Formula & Case & Method & Result \\
\hline
gaseous Cu(guan)2 & guan: N,N'-diisopropyl-2-dimethylamidoguanidinato & PBE0-D3(BJ) & shortest Cu-N distance (centre to ligand) 1.990 Å; longest Cu-N distance (centre to ligand) 2.007 Å; intrinsic atomic orbital charge on the central Cu 1.14 e; Bader charge on the central Cu 1.05 e \\
gaseous Cu(nacnac)(PEt3) & nacnac: N,N'-dimethyl-2,4-pentanediiminato & PBE0-D3(BJ) & shortest Cu-N distance (centre to ligand) 1.934 Å; longest Cu-N distance (centre to ligand) 1.940 Å; Cu-P distance (centre to ligand) 2.140 Å; intrinsic atomic orbital charge on the central Cu 0.62 e; Bader charge on the central Cu 0.47 e \\